{"formula": "Mg2BeS3", "sg": "Cc", "xc": "PBEsol", "volume [A^3/atom]": 19.4}